{"formula": "Bi2LaGaO6", "sg": "#146", "xc": "WC", "remark": "doubtful: it includes the strain energy of another functional's geometry", "E_f [eV/atom]": -1.87}
{"formula": "C30H16N9", "sg": "#2", "case": "at 2 GPa", "xc": "DFT-r2SCAN", "largest local magnetic moment (spin contribution) [μB]": 0.074}
{"formula": "Co5Al", "sg": "#189", "case": "at 2 GPa", "xc": "MEAM (force field)", "mean atomic volume [Å³/atom]": 11.5}
{"formula": "MgHg2Zn3Se6", "sg": "#25", "case": "at 2 GPa", "xc": "GW (G₀W₀@HSE06)", "calculated energy gap [eV]": 1.72}
{"formula": "Na3Cu3P2S8", "sg": "P1", "xc": "DFT-r2SCAN", "m_e* [m_e]": 0.36}
{"formula": "C9H4ClN3S2", "sg": "#14", "xc": "DFT (LDA)", "calculated energy gap [eV]": 1.54}
{"formula": "double perovskite Sr2AlTaO6", "sg": "Fm-3m", "xc": "DFT-PBEsol", "optical transition energy (median) [eV]": 8.679}
{"formula": "LiNi3C", "sg": "#221", "xc": "PBEsol+SOC", "density of electronic states g(E) within roughly 0.2 eV on either side of the Fermi level [states/eV per atom]": 0.897, "largest local magnetic moment (spin contribution) [μB]": 0.155, "maximum on-site orbital magnetic moment (absolute value) [μB]": 0.008}